First-principles data

With DD-r2SCANH, we obtain for ZnC4H2O4 (C2/c, No. 15) a calculated largest spacing between adjacent energy levels near the Fermi level of 7.194 eV and a calculated ε(lowest unoccupied) − ε(highest occupied) of 7.194 eV.